Nb8O3(PO4)(P2O7)7 (P1) by r²SCAN → elastic constant (C24) 3.0 GPa, elastic constant (C25) 4.4 GPa, elastic constant (C26) 2.3 GPa, elastic constant (C34) -3.8 GPa, elastic constant (C35) -2.7 GPa, elastic constant (C36) -4.6 GPa
Ba7Ga10 (R-3m) by r²SCAN → electrons per atom (filled shells, Ba 5p) 5.9, band centre from the Fermi level (filled shells, Ba 5p) -14.33 eV, electrons per atom (filled shells, Ga 4s) 1.3, band centre from the Fermi level (filled shells, Ga 4s) -5.95 eV, electrons per atom (filled shells, Ga 4p) 2.6, band centre from the Fermi level (filled shells, Ga 4p) -2.45 eV
C9H9NO4 (P-1) by r²SCAN+rVV10 shifted to the HSE06 gap → refractive index at long wavelengths 1.74, electronic permittivity 3.04, refractive index at 589 nm 1.79, birefringence at long wavelengths 0.232, birefringence at 589 nm 0.273, Abbe number 20
Y3Pt7Au2 (R-3m) by r²SCAN → electrons per atom (filled shells, Y 4d) 2.0, band centre from the Fermi level (filled shells, Y 4d) -3.19 eV, electrons per atom (filled shells, Pt 5d) 9.0, band centre from the Fermi level (filled shells, Pt 5d) -3.46 eV, electrons per atom (filled shells, Au 5d) 9.6, band centre from the Fermi level (filled shells, Au 5d) -4.88 eV
Ca2LaNbO6 (R3) by r²SCAN shifted to the HSE06 gap → onset of direct absorption at 1 per μm 5.41 eV, theoretical onset above band gap 0.09 eV, onset of direct absorption at 10 per μm 5.45 eV, direct absorption at 589 nm 0.00 per μm, efficiency of an ideal solar cell 0.5 μm thick by direct absorption 0.0 %
AuGeTeO6 (C2/c) by r²SCAN → elastic constant (C11) 283 GPa, elastic constant (C12) 127 GPa, elastic constant (C13) 64.0 GPa, elastic constant (C22) 244 GPa, elastic constant (C23) 51.9 GPa, elastic constant (C33) 123 GPa
Y5Pd4Pt (P4/mmm) by r²SCAN → mean Bader basin volume (Y) 15.3 Å³, mean Bader basin volume (Pd) 27.1 Å³, mean Bader basin volume (Pt) 28.4 Å³
C8H18N2NiP2S2 (P2_1/c) by r²SCAN+rVV10 → elastic constant (C11) 22.7 GPa, elastic constant (C12) 7.0 GPa, elastic constant (C13) 8.5 GPa, elastic constant (C22) 14.6 GPa, elastic constant (C23) 6.1 GPa, elastic constant (C33) 19.1 GPa
K5AgSb2 (R-3m) by HSE → theoretical least direct gap 1.61 eV, theoretical band gap with spin-orbit coupling 1.27 eV, theoretical least direct gap with spin-orbit coupling 1.45 eV
CaGaGe (C2/m) by r²SCAN → mean Bader charge (Ca) 1.35 e, mean Bader charge (Ga) -0.22 e, mean Bader charge (Ge) -1.13 e
C12H12Ho2N2O16 (P-1) by r²SCAN+rVV10 → elastic constant (C45) -4.8 GPa, elastic constant (C46) -17.8 GPa, elastic constant (C56) -1.9 GPa
Ca2CuAu7 (P-4m2) by r²SCAN → mean Bader charge (Ca) 1.48 e, mean Bader charge (Cu) 0.31 e, mean Bader charge (Au) -0.47 e
LaNiC2 (Amm2) by r²SCAN → shear modulus 82.6 GPa, Young's modulus 207 GPa, Poisson ratio 0.25, density 6.61 g/cm³, hydrostatic bulk modulus 137 GPa, universal anisotropy index 0.27
TaO2I (Cmcm) by r²SCAN+rVV10 → hole mass (along a) 0.42 m_e, hole mass (along c) 1.4 m_e, hole mass (along b) 2.2 m_e
Mg30MnVO32 (P4/mmm) by r²SCAN+U → distance to the next valence band of its spin 0.00 eV, distance to the valence top of the other spin 1.15 eV
NaC10NF14 (P-1) by r²SCAN+rVV10 → mean Bader basin volume (Na) 8.4 Å³, mean Bader basin volume (C) 6.2 Å³, mean Bader basin volume (N) 12.9 Å³, mean Bader basin volume (F) 14.2 Å³
AlBr3·6H2O (R-3c) by r²SCAN+rVV10 → electron mass (in the ab plane) 0.39 m_e, electron mass (along c) 0.43 m_e
CaCo2Ga2 (P4/nmm) by r²SCAN → mean Bader charge (Ca) 1.39 e, mean Bader charge (Co) -0.48 e, mean Bader charge (Ga) -0.22 e
La3ZnIn2 (P-3m1) by r²SCAN → field gradient Vzz (Zn) 0.49 ×10²¹ V/m², field gradient's asymmetry (Zn) 0.00, quadrupole coupling size (Zn) 1.44 MHz, highest NQR line (Zn) 0.431 MHz
Ca2Pd4CuGa3 (P-4m2) by r²SCAN → elastic constant (C11) 114 GPa, elastic constant (C12) 81.2 GPa, elastic constant (C13) 92.2 GPa, elastic constant (C33) 137 GPa, elastic constant (C44) 28.9 GPa, elastic constant (C66) 38.9 GPa
Ag2AlCr2S6 (C2/m) by r²SCAN → electrons per atom (filled shells, Ag 4d) 9.8, band centre from the Fermi level (filled shells, Ag 4d) -3.48 eV, electrons per atom (filled shells, Al 3p) 1.7, electrons per atom (filled shells, Cr 3d) 4.7, band centre from the Fermi level (filled shells, Cr 3d) -2.39 eV, electrons per atom (filled shells, S 3p) 4.7
Hf5NiRu4 (P4/mmm) by r²SCAN → states at the Fermi level 0.30 per eV per atom
Sr3Au3Ge2 (Cmcm) by r²SCAN → interband ε2 (3 eV) 6.2, interband ε2 (5 eV) 4.6
TiNbPtAl (Pmmm) by r²SCAN → width of hyperbolic range 0.00 eV, mean interband ε2 from 800 to 2500 nm 44
RbKAgH3 (P2_1/m) by HSE → theoretical band gap 3.22 eV
Cu2CdSiSeS3 (Cm) by r²SCAN shifted to the HSE06 gap → theoretical onset above band gap 0.08 eV, onset of direct absorption at 10 per μm 3.37 eV, direct absorption at 589 nm 0.34 per μm, efficiency of an ideal solar cell 0.5 μm thick by direct absorption 18.2 %
Rb2(H6TeO6)(SO4) (P2_1/c) by r²SCAN shifted to the HSE06 gap → refractive index at long wavelengths 1.56, electronic permittivity 2.45, refractive index at 589 nm 1.58, birefringence at long wavelengths 0.011, birefringence at 589 nm 0.011, Abbe number 69
SrCu2Ag (R3m) by r²SCAN → electrons per atom (filled shells, Cu 3d) 9.8, band centre from the Fermi level (filled shells, Cu 3d) -2.73 eV, electrons per atom (filled shells, Ag 4d) 9.9, band centre from the Fermi level (filled shells, Ag 4d) -5.30 eV
ScHfCuZn (P4mm) by r²SCAN → field gradient Vzz (Sc) -1.05 ×10²¹ V/m², field gradient's asymmetry (Sc) 0.00, quadrupole coupling size (Sc) 5.58 MHz, highest NQR line (Sc) 1.19 MHz, field gradient Vzz (Hf) 9.93 ×10²¹ V/m², field gradient's asymmetry (Hf) 0.00
SrRhGa2 (Cmcm) by r²SCAN → interband ε2 (0.5 eV) 57, interband ε2 (0.75 eV) 34, interband ε2 (1 eV) 29, interband ε2 (1.25 eV) 25, interband ε2 (1.5 eV) 22, interband ε2 (2 eV) 8.9
LaGeO3Cl (C2/m) by r²SCAN → electrons per atom (filled shells, Ge 4p) 0.9, band centre from the valence band top (filled shells, Ge 4p) -3.67 eV, electrons per atom (filled shells, O 2p) 4.9, band centre from the valence band top (filled shells, O 2p) -1.72 eV, electrons per atom (filled shells, Cl 3p) 5.4, band centre from the valence band top (filled shells, Cl 3p) -1.90 eV
Eu5Rh2 (C2/c) by r²SCAN → states at the Fermi level per eV per atom of its element (Eu 5d) 0.43, states at the Fermi level per eV per atom of its element (Eu 4f) 0.51, states at the Fermi level per eV per atom of its element (Rh 4d) 0.30